Computed values

r2SCAN on rescaled PBEsol geometries predicts that a free-standing 1.81 nm thick (111) film of Pt (space group Fm-3m) (8 atomic layers, 300 K, current along [1-21]) (remark: not checked against measurements) has a G_ball/W of 40.5 G₀/nm, a specific ballistic conductance Gb/A of 1.72 ×10¹⁵ S/m², a (G_bal/A)/(G_bal/A)_bulk of 0.837 and a bulk-normalized conductivity (CRTA, same τ as bulk) of 0.720.
DFT-r2SCAN predicts that a free-standing 0.85 nm thick (0001) film of Ru (space group P63/mmc) (4 atomic layers, 300 K, current along [1-100]) (remark: not checked against measurements) has a width-normalised ballistic conductance for a chemical potential shift of -0.2 eV of 19.9 G₀/nm, a width-normalised ballistic conductance for a chemical potential shift of -0.1 eV of 19.3 G₀/nm, a width-normalised ballistic conductance for a chemical potential shift of +0.1 eV of 19.3 G₀/nm and a width-normalised ballistic conductance for a chemical potential shift of +0.2 eV of 17.2 G₀/nm.
DFT-r2SCAN gives a free-standing 1.86 nm thick (111) film of Cu (space group Fm-3m) (9 atomic layers thick, top surface covered by an ordered nitrogen overlayer at 9 atoms nm⁻², T = 300 K, current ∥ [1-21]) (remark: not checked against measurements; the adsorbed layer is unstable against desorbing as molecules) a G_ball/W of 21.1 G₀/nm, a specific ballistic conductance Gb/A of 0.880 ×10¹⁵ S/m², a (G_bal/A)/(G_bal/A)_bulk of 0.780, a bulk-normalized conductivity (CRTA, same τ as bulk) of 0.554 and a ballistic conductance normalized to the clean-film value in the same crystallographic direction of 0.799.
PBEsol + non-self-consistent spin-orbit coupling on rescaled r2SCAN geometries gives a free-standing 1.12 nm thick (100) film of PtSi (space group Pnma) (16-atomic-layer slab, both surfaces Si-terminated, unrelaxed spacing of 0.96 Å to the subsurface Pt layer, T = 300 K, transport along [001]) (remark: not checked against measurements) a width-normalised ballistic conductance for a chemical potential shift of -0.2 eV of 3.34 G₀/nm, a width-normalised ballistic conductance for a chemical potential shift of -0.1 eV of 3.41 G₀/nm, a width-normalised ballistic conductance for a chemical potential shift of +0.1 eV of 4.06 G₀/nm and a width-normalised ballistic conductance for a chemical potential shift of +0.2 eV of 5.06 G₀/nm.
PBEsol + non-self-consistent spin-orbit coupling on rescaled r2SCAN geometries predicts that a free-standing 1.14 nm thick (001) film of TaP (space group I41md) (at 300 K, transport along the less conducting in-plane <100> axis, 8 atomic planes, top and bottom surfaces differ, upper one terminated by Ta) (remark: not checked against measurements; functionals differ widely on its moments) has a G_ball/W of 6.36 G₀/nm, a specific ballistic conductance Gb/A of 0.435 ×10¹⁵ S/m², a (G_bal/A)/(G_bal/A)_bulk of 12.2 and a bulk-normalized conductivity (CRTA, same τ as bulk) of 8.01.
PBEsol + non-self-consistent spin-orbit coupling on rescaled r2SCAN geometries predicts that a free-standing 1.11 nm thick (111) film of Ir (space group Fm-3m) (5 atomic layers thick, top surface covered by an ordered hydrogen overlayer at 7.8 atoms nm⁻², T = 300 K, current ∥ [10-1]) (remark: not checked against measurements) has a width-normalised ballistic conductance for a chemical potential shift of -0.2 eV of 19.8 G₀/nm, a width-normalised ballistic conductance for a chemical potential shift of -0.1 eV of 20.1 G₀/nm, a width-normalised ballistic conductance for a chemical potential shift of +0.1 eV of 19.2 G₀/nm and a width-normalised ballistic conductance for a chemical potential shift of +0.2 eV of 18.2 G₀/nm.
PBEsol + non-self-consistent spin-orbit coupling on rescaled r2SCAN geometries predicts that a free-standing 3.06 nm thick (110) film of Au (space group Fm-3m) (at 300 K, for charge transport in the [001] direction in a slab of 21 atomic planes) (remark: not checked against measurements) has a G_ball/W of 27.5 G₀/nm, a specific ballistic conductance Gb/A of 0.704 ×10¹⁵ S/m², a (G_bal/A)/(G_bal/A)_bulk of 0.797 and a bulk-normalized conductivity (CRTA, same τ as bulk) of 0.670.
PBEsol on rescaled r2SCAN geometries gives a free-standing 5.07 nm thick (111) film of Al (space group Fm-3m) (at 300 K, for charge transport in the [10-1] direction in a slab of 22 atomic planes) (remark: not checked against measurements) a width-normalised ballistic conductance for a chemical potential shift of -0.2 eV of 76.8 G₀/nm, a width-normalised ballistic conductance for a chemical potential shift of -0.1 eV of 77.2 G₀/nm, a width-normalised ballistic conductance for a chemical potential shift of +0.1 eV of 78.1 G₀/nm and a width-normalised ballistic conductance for a chemical potential shift of +0.2 eV of 79.2 G₀/nm.
PBEsol + non-self-consistent spin-orbit coupling on rescaled r2SCAN geometries predicts that a free-standing 1.05 nm thick (110) film of RuAl (space group Pm-3m) (at 300 K, for charge transport in the [001] direction in a slab of 5 atomic planes) (remark: not checked against measurements; functionals differ widely on its moments) has a width-normalised ballistic conductance for a chemical potential shift of -0.2 eV of 16.2 G₀/nm, a width-normalised ballistic conductance for a chemical potential shift of -0.1 eV of 15.6 G₀/nm, a width-normalised ballistic conductance for a chemical potential shift of +0.1 eV of 14.7 G₀/nm and a width-normalised ballistic conductance for a chemical potential shift of +0.2 eV of 13.3 G₀/nm.
DFT-r2SCAN gives a free-standing 1.27 nm thick (111) film of CoSi (space group P213) (20 atomic layers, unlike faces with the top one Co-terminated and cut 0.71 Å above the next Si layer, 300 K, current along [10-1]) (remark: not checked against measurements; magnetic here, unlike the bulk, perhaps spuriously; functionals differ widely on its moments) a G_ball/W of 1.11 G₀/nm, a specific ballistic conductance Gb/A of 0.0678 ×10¹⁵ S/m², a (G_bal/A)/(G_bal/A)_bulk of 1.03, a bulk-normalized conductivity (CRTA, same τ as bulk) of 0.909 and a ratio of majority-spin to total ballistic conductance of 99 %.
DFT-r2SCAN predicts that a free-standing 1.4 nm thick (110) film of Ta (space group Im-3m) (at 300 K, for charge transport in the [1-1-1] direction in a slab of 6 atomic planes) (remark: not checked against measurements) has a G_ball/W of 24.1 G₀/nm, a specific ballistic conductance Gb/A of 1.33 ×10¹⁵ S/m², a (G_bal/A)/(G_bal/A)_bulk of 0.780 and a bulk-normalized conductivity (CRTA, same τ as bulk) of 0.616.
RPBE on rescaled r2SCAN geometries gives a free-standing 1.13 nm thick (111) film of PtAl (space group P213) (16-atomic-layer slab, asymmetrically terminated, top ending in Pt and truncated 0.87 Å above the next Al layer, 300 K, J ∥ [10-1]) (remark: not checked against measurements) a G_ball/W of 3.32 G₀/nm, a specific ballistic conductance Gb/A of 0.225 ×10¹⁵ S/m², a (G_bal/A)/(G_bal/A)_bulk of 0.995 and a bulk-normalized conductivity (CRTA, same τ as bulk) of 0.545.